Simulation summary

Crystal & Symmetry & System & Functional & Remark & Result \\
\hline
Zn$_{8}$S$_{6}$TeSe & #6 & - & GGA-PBEsol & without LO-TO splitting & highest phonon wavenumber at q = 0 (without LO–TO splitting) 327 cm^-1 \\
MgNiSb & F-43m & on the lattice of InNiSb & r2SCAN+rVV10 & - & electronic DOS in a window of about ±0.2 eV centered on the Fermi energy 0.517 states/eV per atom; Fermi velocity averaged over the Fermi surface 6.391 10⁵ m/s; maximum spin magnetic moment on a single atom 0.000 μ_B \\
LuScCCl$_{2}$ & #10 & - & LAK & doubtful: it includes the strain energy of another functional's geometry & mixing enthalpy with respect to R$\bar{3}$m Lu$_{2}$CCl$_{2}$ and R$\bar{3}$m Sc$_{2}$CCl$_{2}$ 8.416 meV per atom \\
YScGa$_{2}$O$_{4}$Se$_{2}$ & #107 & - & r²SCAN & - & conduction-band effective mass 0.26 m0 \\
barium copper nickel oxide Ba$_{2}$CuNiO$_{4}$ & #12 & -3% biaxial strain in (001), no Poisson relaxation & HSE & - & mean NN distance 2.066 angstrom; minimum first-shell coordination distance d$_{min}$ of Cu 1.939 angstrom; longest center-to-vertex distance in the Cu coordination polyhedron 1.939 angstrom \\
MoTi$_{3}$CN & #38 & - & PET-MAD-S 1.6 (machine-learned potential) & without LO-TO splitting & highest phonon wavenumber at q = 0 (without LO–TO splitting) 683 cm^-1 \\
Ba-Mg-Pd compound BaMgPd$_{2}$ & #166 & - & MACE-MPA-0 (machine-learned potential) & without LO-TO splitting & highest phonon wavenumber at q = 0 (without LO–TO splitting) 246 cm^-1 \\
Cr-Mo-Pt compound CrMoPt$_{4}$ & #123 & - & HSE & - & electronic DOS in a window of about ±0.4 eV centered on the Fermi energy 0.612 states/eV per atom \\